{"formula": "bixbyite In2O3", "case": "V_O-H_i complex, C1 geometry, q = +1", "xc": "RPBE at r2SCAN's lattice", "remark": "the H fills the vacancy", "minimum H-In bond distance at the defect site [Å]": 2.051}